Simulation summary

Task: estimate the GGA-PBEsol result for BaPtSi3 (I4mm).
Answer: heat of formation -0.7 eV atom⁻¹

Q: What does optB86b-vdW give for MoIrAl (Imma, no. 74) (remark: doubtful: it includes the strain energy of another functional's geometry)?
A: The heat of formation is -0.4 eV atom⁻¹.

Q: What does GGA-PBEsol give for GaIn4AsPSb3 (Pm, no. 6)?
A: The heat of formation is -0.1 eV atom⁻¹.

Task: estimate the WC result for Cs3Rb2CuBiSb (R3m, no. 160) (remark: doubtful: it includes the strain energy of another functional's geometry).
Answer: heat of formation -0.3 eV atom⁻¹